Simulation summary

| crystal | case | theory | remark | result |
|---|---|---|---|---|
| clean diamond(100) in the symmetric-dimer (2×1) structure | C atom (in CH3O; bonded to 3 H and O) of reacted MeOH (split into CH3O (on C) and H (on C)), coverage 0.99 per nm² | PBEsol ΔSCF on r2SCAN+rVV10 geometries | other products may be lower | binding energy Eb of the carbon 1s level with respect to the vacuum level of the surface without adsorbates (calibrated to one measured line) 291.63 eV; C 1s chemical shift referenced to the substrate's own C 1s line 0.56 eV |
| bare a-Al₂O₃ | C atom (in C2H6In; bonded to 3 H and In; one of 2 alike) of reacted InMe3 (split into C2H6In (on O) and CH3 (on Al)), coverage 0.90 per nm² | PBEsol ΔSCF on r2SCAN+rVV10 geometries | its lab check passed, but had no case like this; one small patch, and a learned potential made the glass; other products may be lower | binding energy Eb of the carbon 1s level with respect to the vacuum level of the surface without adsorbates (calibrated to one measured line) 289.44 eV |
| NH/TiN(111) (1 ML, bulk-continuation N sites) | C atom (bonded to O, and to N of the surface) of intact adsorbed CO, coverage 1.08 per nm² | r2SCAN ΔSCF on r2SCAN+rVV10 geometries | its lab check passed, but had no case like this; an idealized termination; a bond of the surface opens | C 1s core-level binding energy (CLBE, Fermi-level reference, aligned to one measured peak) 288.02 eV |
| pristine NiSi(010) in the Pnma setting with b as the smallest lattice parameter | C atom (bonded to 3 H and C; one of 9 alike) of intact adsorbed Ta(NtBu)(NEt2)3, coverage 0.44 per nm² | RPBE ΔSCF on r2SCAN+rVV10 geometries | its lab check passed, but had no case like this; the thin slab distorts; the surface is metastable, as it has a lower form | C 1s core-level binding energy (CLBE, Fermi-level reference, aligned to one measured peak) 285.64 eV |
| clean W(110) | C atom (bonded to 3 H and Al, and to W of the surface) of intact adsorbed AlMe2Cl, coverage 0.88 per nm² | RPBE ΔSCF on r2SCAN+rVV10 geometries | its lab check passed, but had no case like this; at best metastable, as a reacted form is lower | C 1s core-level binding energy (CLBE, Fermi-level reference, aligned to one measured peak) 283.41 eV |
| clean Mo(110) | C atom (bonded to H, 2 C and Ru, and to Mo of the surface; C-C 1.43 to 1.50 Å, C-Ru 2.25 Å, C-surface Mo 2.55 Å) of intact adsorbed (benzene)(1,3-cyclohexadiene)ruthenium, coverage 0.89 per nm² | r2SCAN ΔSCF on r2SCAN+rVV10 geometries | its lab check passed, but had no case like this; partly dissociated, with a bond stretched by over 18% | C 1s core-level binding energy (CLBE, Fermi-level reference, aligned to one measured peak) 284.39 eV |
| clean Co(0001) | C atom (in C6H14N; bonded to H, N and 2 C; one of 2 alike) of the adsorbed product of the step SiH3(NiPr2) → SiH3* + NiPr2*, coverage 1.19 per nm² | r2SCAN ΔSCF on r2SCAN+rVV10 geometries | its lab check passed, but had no case like this; the product may have lower forms | C 1s core-level binding energy (CLBE, Fermi-level reference, aligned to one measured peak) 285.19 eV |
| θ-TaN(0001), with a full layer of NH in the places of the next N | C atom (in C6H18HfN3; bonded to 3 H and N; one of 6 alike) of the adsorbed product of the step N-H* + Hf(NMe2)4 → N-Hf(NMe2)3* + HNMe2, coverage 1.12 per nm² | RPBE ΔSCF on r2SCAN+rVV10 geometries | its lab check passed, but had no case like this; an idealized termination; the program warned about the relaxation's electronic state; the slab is probably too thin, so it may be 0.4 eV off; the product may have lower forms; the hole is probably overscreened in this small cell | C 1s core-level binding energy (CLBE, Fermi-level reference, aligned to one measured peak) 285.62 eV |
| pristine bixbyite-type Y₂O₃(111) | C atom (in C5HF6O2; bonded to H and 2 C) of reacted hexafluoroacetylacetone (enol) (split into C5HF6O2 (on Y) and H (on O)), coverage 0.52 per nm² | r2SCAN ΔSCF on r2SCAN+rVV10 geometries | its lab check passed, but had no case like this; other products may be lower; less sure, as electrons probably drifted into a level that the hole pulls down | binding energy Eb of the carbon 1s level with respect to the vacuum level of the surface without adsorbates (calibrated to one measured line) 290.37 eV |
| Si(111)-2×2 with adatoms plus rest atoms, clean | C atom (in C5H7O2; bonded to H and 2 C) of reacted acetylacetone (enol) (split into C5H7O2 (on Si) and H (on Si)), coverage 0.65 per nm² | HSE06 ΔSCF on r2SCAN+rVV10 geometries | the real surface's full reconstruction is left out; other products may be lower; less sure, as electrons probably drifted into a level that the hole pulls down | binding energy Eb of the carbon 1s level with respect to the vacuum level of the surface without adsorbates (calibrated to one measured line) 289.91 eV |
| non-crystalline Ta₂O₅ carrying 4.7 OH per nm² of surface | C atom (bonded to 3 H and N; one of 2 alike) of intact adsorbed SiMe3(NMe2), coverage 0.79 per nm² | r2SCAN ΔSCF on r2SCAN+rVV10 geometries | its lab check passed, but had no case like this; one small patch, and a learned potential made the glass; the surface is metastable, as it has a lower form; at best metastable, as a reacted form is lower | binding energy Eb of the carbon 1s level with respect to the vacuum level of the surface without adsorbates (calibrated to one measured line) 289.79 eV |
| hydroxyl-covered anatase TiO₂(001) with a terminal OH density of 4.7 × 10¹⁴ cm⁻² | C atom (bonded to 3 H and N; one of 2 alike) of intact adsorbed HNMe2, coverage 0.78 per nm² | HSE06 ΔSCF on r2SCAN+rVV10 geometries | the real surface's full reconstruction is left out; at best metastable, as a reacted form is lower | binding energy Eb of the carbon 1s level with respect to the vacuum level of the surface without adsorbates (calibrated to one measured line) 291.29 eV |
| AlN(0001) with 0.75 ML OH and 0.25 ML H₂O together capping every top Al atom | C atom (in C2H3O2; bonded to 2 O and C) of reacted acetic acid (split into C2H3O2 (on Al) and H (on O)), coverage 1.00 per nm² | r2SCAN ΔSCF on r2SCAN+rVV10 geometries | its lab check passed, but had no case like this; the slab has an unscreened polarization field; the surface is metastable, as it has a lower form; the slab's own field lowers the top's lines by roughly 0.55 eV against the substrate's; other products may be lower; less sure, as electrons probably drifted into a level that the hole pulls down | binding energy Eb of the carbon 1s level with respect to the vacuum level of the surface without adsorbates (calibrated to one measured line) 294.00 eV |
| OH-terminated α-cristobalite SiO₂(101) bearing 4.9 single Si–OH groups per square nanometer | C atom (in C13H17O4Zr; bonded to 3 C and Zr) of the adsorbed product of the step O-Zr(MeCp)2(OMe)* + O3 → O-Zr(MeCp)(OMe)(MeCpO3)* (earlier: Zr(MeCp)2Me(OMe) binds at O-H and loses Me as CH4), coverage 0.61 per nm² | r2SCAN ΔSCF on r2SCAN+rVV10 geometries | its lab check passed, but had no case like this; the product may have lower forms | binding energy Eb of the carbon 1s level with respect to the vacuum level of the surface without adsorbates (calibrated to one measured line) 290.84 eV |
| clean Cu(111) | C atom (in C5H5Co; bonded to H, 2 C and Co; one of 5 alike) of the adsorbed product of the step Co(C5H5)(CO)* → Co(C5H5)* + CO* (earlier: CoCp(CO)2 dissociates at its bond to CO), coverage 1.14 per nm² | PBEsol ΔSCF on r2SCAN+rVV10 geometries | its lab check passed, but had no case like this; may be in another magnetic state; the product may have lower forms | C 1s core-level binding energy (CLBE, Fermi-level reference, aligned to one measured peak) 284.01 eV |
| pristine monoclinic HfO₂(-111) | C atom (in C4H10N; bonded to 3 H and C; one of 2 alike) of the adsorbed product of the step SiH2(NEt2)2 → SiH2(NEt2)* + NEt2*, coverage 0.76 per nm² | PBEsol ΔSCF on r2SCAN+rVV10 geometries | its lab check passed, but had no case like this; the product may have lower forms | binding energy Eb of the carbon 1s level with respect to the vacuum level of the surface without adsorbates (calibrated to one measured line) 289.48 eV |
| bare (11-20) face of 4H-SiC | surface C atom (bonded to H and 3 Si; level with the adsorbate-free surface's top heavy atom) beside reacted acetylacetone (enol) (split into C5H7O2 (on C and Si) and H (on C)), coverage 0.93 per nm² | PBEsol ΔSCF on r2SCAN+rVV10 geometries | other products may be lower | binding energy Eb of the carbon 1s level with respect to the vacuum level of the surface without adsorbates (calibrated to one measured line) 288.73 eV; C 1s chemical shift referenced to the substrate's own C 1s line 0.63 eV |
| hydroxylated bixbyite In2O3(111), with 3.4 bridging OH per nm² | C atom (in C2H6GaO; bonded to 3 H and C) of the adsorbed product of the step O-GaEt2* + H2O → O-GaEt(OH)* + C2H6 (earlier: GaEt3 binds at O-H and loses Et as C2H6), coverage 0.56 per nm² | PBEsol ΔSCF on r2SCAN+rVV10 geometries | its lab check passed, but had no case like this; the product may have lower forms | binding energy Eb of the carbon 1s level with respect to the vacuum level of the surface without adsorbates (calibrated to one measured line) 289.01 eV |
| bare β-Si3N4(0001) | C atom (bonded to 3 H and N; C-N 1.49 Å; one of 2 alike) of intact adsorbed ZrCp(NMe2)3, coverage 0.67 per nm² | HSE06 ΔSCF on r2SCAN+rVV10 geometries | its lab check passed, but had no case like this; the surface is metastable, as it has a lower form; partly dissociated, with a bond stretched by over 18% | binding energy Eb of the carbon 1s level with respect to the vacuum level of the surface without adsorbates (calibrated to one measured line) 291.21 eV |
| clean Al(111) | C atom (in C2H5; bonded to 3 H and C; one of 2 alike) of the adsorbed product of the step ZnEt* → Zn* + Et* (earlier: ZnEt2 dissociates at its bond to Et), coverage 0.91 per nm² | PBEsol ΔSCF on r2SCAN+rVV10 geometries | its lab check passed, but had no case like this; the product may have lower forms | C 1s core-level binding energy (CLBE, Fermi-level reference, aligned to one measured peak) 284.52 eV |
| Ru(0001), with a quarter layer of O in hcp hollows (2×2) | C atom (bonded to 4 C; one of 2 alike) of intact adsorbed 2,2,6,6-tetramethyl-3,5-heptanedione (enol), coverage 0.57 per nm² | RPBE ΔSCF on r2SCAN+rVV10 geometries | its lab check passed, but had no case like this | C 1s core-level binding energy (CLBE, Fermi-level reference, aligned to one measured peak) 285.54 eV |
| bare GaAs(110) | C atom (in C4H10Ga; bonded to 2 H, C and Ga; one of 2 alike) of reacted GaEt3 (split into C4H10Ga (on As) and C2H5 (on Ga)), coverage 0.74 per nm² | r2SCAN ΔSCF on r2SCAN+rVV10 geometries | its lab check passed, but had no case like this; other products may be lower | binding energy Eb of the carbon 1s level with respect to the vacuum level of the surface without adsorbates (calibrated to one measured line) 288.83 eV |
| clean Ir(111) | C atom (bonded to 3 H and C) of intact adsorbed (1,5-cyclooctadiene)(ethylcyclopentadienyl)iridium, coverage 0.63 per nm² | r2SCAN ΔSCF on r2SCAN+rVV10 geometries | its lab check passed, but had no case like this; partly dissociated, with a bond stretched by over 18%; a charge-transfer final state, so the main line may lie higher | C 1s core-level binding energy (CLBE, Fermi-level reference, aligned to one measured peak) 284.63 eV |
| (0001)-oriented hexagonal La₂O₃ with a hydroxylated surface carrying 10.0 OH sites per nm² | C atom (in C7H11NZr; bonded to H, 2 C and Zr; one of 5 alike) of the adsorbed product of the step O-H* + O-Zr(C5H5)(NMe2)2* → (O)2Zr(C5H5)(NMe2)* + HNMe2 (earlier: ZrCp(NMe2)3 binds at O-H and loses NMe2 as HNMe2), coverage 0.83 per nm² | PBEsol ΔSCF on r2SCAN+rVV10 geometries | its lab check passed, but had no case like this; one of several forms of this termination; the surface is metastable, as it has a lower form; the product may have lower forms; a little less sure, as it converged slowly | binding energy Eb of the carbon 1s level with respect to the vacuum level of the surface without adsorbates (calibrated to one measured line) 288.19 eV |
| hydroxylated wurtzite ZnO(0001), with 5.6 bridging OH per nm² | C atom (in C2H5O; bonded to 2 H, O and C) of the adsorbed product of the step OH* + EtOH → OEt* + H2O, coverage 0.92 per nm² | PBEsol ΔSCF on r2SCAN+rVV10 geometries | the slab has an unscreened polarization field; the slab's own field lowers the top's lines by roughly 0.2 eV against the substrate's; the product may have lower forms | binding energy Eb of the carbon 1s level with respect to the vacuum level of the surface without adsorbates (calibrated to one measured line) 289.84 eV |
| clean Pt(111) | C atom (in C6H5CoO; bonded to O and Co, and to Pt of the surface) of the adsorbed product of the step CoCp(CO)2 → Co(C5H5)(CO)* + CO*, coverage 0.94 per nm² | r2SCAN ΔSCF on r2SCAN+rVV10 geometries | its lab check passed, but had no case like this; not fully relaxed in its magnetic state; the product may have lower forms | C 1s core-level binding energy (CLBE, Fermi-level reference, aligned to one measured peak) 285.73 eV |
| hydroxylated (-111) surface of monoclinic ZrO₂ with 4.5 bridging OH groups per nm² | C atom (bonded to H, 2 C and Zr; one of 2 alike) of intact adsorbed ZrCp(NMe2)3, coverage 0.75 per nm² | PBEsol ΔSCF on r2SCAN+rVV10 geometries | its lab check passed, but had no case like this; partly dissociated, with a bond stretched by over 18%; a bond of the surface opens | binding energy Eb of the carbon 1s level with respect to the vacuum level of the surface without adsorbates (calibrated to one measured line) 288.41 eV |
| bare (110)-oriented surface of rutile-structured SnO₂ | C atom (in C5HF6O2; bonded to H and 2 C) of reacted hexafluoroacetylacetone (enol) (split into C5HF6O2 (on Sn) and H (on O)), coverage 0.78 per nm² | r2SCAN ΔSCF on r2SCAN+rVV10 geometries | its lab check passed, but had no case like this; other products may be lower | binding energy Eb of the carbon 1s level with respect to the vacuum level of the surface without adsorbates (calibrated to one measured line) 290.72 eV |
| bare Ta(110) | C atom (bonded to H, 2 C and Hf, and to 3 Ta of the surface) of intact adsorbed HfCp(NMe2)3, coverage 0.81 per nm² | RPBE ΔSCF on r2SCAN+rVV10 geometries | its lab check passed, but had no case like this; partly dissociated, with a bond stretched by over 18% | C 1s core-level binding energy (CLBE, Fermi-level reference, aligned to one measured peak) 285.20 eV |
| clean Pd(111) | C atom (bonded to 2 O and C) of intact adsorbed acetic acid, coverage 0.95 per nm² | PBEsol ΔSCF on r2SCAN+rVV10 geometries | - | C 1s core-level binding energy (CLBE, Fermi-level reference, aligned to one measured peak) 287.60 eV |
| cubic (zinc-blende) ZnS(110) with a 1:1 H₂S:top-layer Zn ratio, one third of the H₂S split to SH + H | C atom (in C2H5Zn; bonded to 2 H, C and Zn) of the adsorbed product of the step S-H* + ZnEt2 → S-ZnEt* + C2H6, coverage 0.82 per nm² | PBEsol ΔSCF on r2SCAN+rVV10 geometries | its lab check passed, but had no case like this; the surface is metastable, as it has a lower form; the product may have lower forms | binding energy Eb of the carbon 1s level with respect to the vacuum level of the surface without adsorbates (calibrated to one measured line) 287.64 eV |
| clean Rh(111) | C atom (in CO; bonded to O, and to 3 Rh of the surface) of the adsorbed product of the step Ni(CO)4 → Ni(CO)3* + CO*, coverage 1.01 per nm² | r2SCAN ΔSCF on r2SCAN+rVV10 geometries | its lab check passed, but had no case like this; the product may have lower forms | C 1s core-level binding energy (CLBE, Fermi-level reference, aligned to one measured peak) 285.25 eV |